| compound | space group | functional | result |
|---|---|---|---|
| MnCo3N | Pm-3m | DFT (r2SCAN) | CIELAB lightness L* 75; CIE 1976 a* coordinate -1; b* (CIELAB color) -3; CIELAB chroma C* 3 |
| Ce3CBi | Pm-3m | DFT (r2SCAN) | λ at the reflectance dip 600 nm; dip reflectance 33 % |
| Y6FeSe2 | P-62m | DFT (r2SCAN) | net magnetic moment μ 0.11 Bohr magnetons per atom |
| Ba2IrPt3Sn4 | P-4m2 | DFT (r2SCAN) | density 10.6 g/cm^3 |